Simulation summary

The reaction [C6H17N2Si]* + Mo(NtBu)2(NMe2)2 → NMe2* + [C6H17N2Si]Mo(NtBu)2(NMe2)* (Mo(NtBu)2(NMe2)2 = bis(tert-butylimido)bis(dimethylamido)molybdenum) at a full inhibitor layer of bis(dimethylamino)dimethylsilane (bound by SiMe2(NMe2)2 → SiC6H17N2* + ½ H2; 2.0 per nm²) on bare Mo(110) slab (surface cell area 1.54 nm²) was studied in optB88-vdW//r²SCAN+rVV10 (remark: not checked against measurements; a higher saddle may lie on the way; from a constrained structure, not a true saddle), where its transition-state energy relative to the separated reactants equals 2.51 eV and its activation energy from the adsorbed state equals 3.53 eV.

Within optB88-vdW//r²SCAN+rVV10, the reaction Mo(NtBu)2(NMe2)2 → Mo(NtBu)2(NMe2)* + NMe2* (Mo(NtBu)2(NMe2)2 = bis(tert-butylimido)bis(dimethylamido)molybdenum) at a full inhibitor layer of acetylacetone (enol) (bound by Hacac → C5H7O2* + ½ H2; 3.4 per nm²) on TiN (100), bare (surface cell area 1.78 nm²) (remark: not checked against measurements; from a constrained structure, not a true saddle) is found to have a transition-state energy relative to the separated reactants of 3.25 eV and a transition-state destabilization by the inhibitor (positive if raised), inhibited minus uninhibited surface at their respective best sites of 5.87 eV.

The reaction [C5H7O2]* + Mo(MeCp)(CO)2(NO) → [C5H7O2]Mo(MeCp)(CO)(NO)* + CO (Mo(MeCp)(CO)2(NO) = dicarbonyl(methylcyclopentadienyl)(nitrosyl)molybdenum) at a full inhibitor layer of acetylacetone (enol) (bound by Hacac + NH2* → C5H7O2* + NH3; 3.4 per nm²) on a-Si3N4 slab terminated by NH2 (4.3 nm⁻²) and NH (4.3 nm⁻²) (surface cell area 1.16 nm²) was studied in r²SCAN+rVV10 (remark: not checked against measurements; from a constrained structure, not a true saddle; its edge-sharing tetrahedra may be unusually reactive; one patch of a glass that a learned potential made; the slab has a lower form), where its transition-state energy relative to the separated reactants equals 1.04 eV and its activation energy from the adsorbed state equals 1.68 eV.

The reaction O-[C3H9Si]* + HfCp2Me2 → O-Hf(C5H5)2Me* + [C3H9Si]Me (HfCp2Me2 = bis(cyclopentadienyl)dimethylhafnium) at a full inhibitor layer of (dimethylamino)trimethylsilane (bound by SiMe3(NMe2) + H* → SiC3H9* + C2H7N; 2.8 per nm²) on amorphous SiO2 with 4.1×10¹⁴ OH/cm² (surface cell area 1.45 nm²) was studied in HSE06-D3(BJ)//r²SCAN+rVV10 (remark: not checked against measurements; a higher saddle may lie on the way; from a constrained structure, not a true saddle; one patch of a glass that a learned potential made; the slab has a lower form), where its transition-state energy relative to the separated reactants equals 2.49 eV and its activation energy from the adsorbed state equals 3.14 eV.